compound; space group; case; functional; remark; density of states N(E) averaged over approximately EF ± 0.4 eV [states/eV per atom]
Ba₂Ag₂CS; P6̄m2; As_C center, on 1 of 4 sublattice sites; GGA-PBEsol; doubtful; 0.287
InTaS₂Se₂; P2₁/c; -; GGA-PBE; -; 0.334
Co₄NiSi₁₀; P1̄; Au_Co center (site 2 of 2), on 1 of 8 sublattice sites; GGA-PBE; -; 0.245
NbWS₄; P6̄m2; neutral Hᵢ center, supercell of 24 atoms; revPBE; -; 0.269